DFT results

LDA on r²SCAN geometries run on cadmium sulfide (CdS) (space group P63mc, hexagonal), (0001) intrinsic stacking fault with ...ABABCACA... stacking finished: planar fault energy = 4.6 mJ/m²
r2SCAN run on gallium nitride (GaN) (space group P63mc, hexagonal), IDB* configuration of the (10-10) inversion domain boundary, with 10×10²⁰ free holes per cm³ (remark: not checked against measurements) finished: planar fault energy = 323 mJ/m²
PBEsol on r²SCAN geometries run on ZnSe (space group F-43m), intrinsic stacking fault on (111) (remark: the same calculation in r2SCAN missed its lab check) finished: planar fault energy = 19.6 mJ/m²
RPBE on r²SCAN geometries run on NiAl (space group Pm-3m), antiphase boundary on (110), with a shift of 1/2[1-11], after sliding sideways from the ideal structure, under 2% tensile biaxial strain in the plane (remark: the same calculation in r2SCAN missed its lab check) finished: planar fault energy = 435 mJ/m²